BiSbSe3 (R3m), sheet, 1 layer | HSE06 hybrid DFT (remark: doubtful) | electron affinity: 4.79 eV